Formula & Space group & Method & Result & expt. \\
\hline
HfTi3 & P63/mmc & r2SCAN meta-GGA & net moment 0.00 μB per atom & - \\
trigonal ordered Mg$_{0.2}$Zn$_{0.8}$O & P3m1 & r2SCAN meta-GGA & theoretical band gap 1.45 eV & Mg0.2Zn0.8O (alloy, wurtzite, P63mc): optical gap = 3.75 eV (film, 300 K, nominal composition, Mg fraction 0.1725 by EDX, Tauc plot of absorption) \\